DFT results

amorphous SiO2 with 4.1 OH per nm², reaction [C7H17NO2Si]H* + Ru(EtCp)2 → [C7H17NO2Si]Ru(EtCp)* + EtCpH (Ru(EtCp)2 = bis(ethylcyclopentadienyl)ruthenium) at a full inhibitor layer of (3-aminopropyl)triethoxysilane (bound by APTES + H* → SiC7H18NO2* + C2H6O; 1.4 per nm²), less one molecule per cell,, 1.45 nm² cell, gas at 10 Pa | transition-state theory on optB88-vdW//r²SCAN+rVV10 (remark: not checked against measurements; an unconfirmed saddle; one patch of a glass that a learned potential made; the slab has a lower form; with estimated vibrations) | lg(k/s⁻¹) for the reaction starting from the adsorbed state, 250 °C: -16.9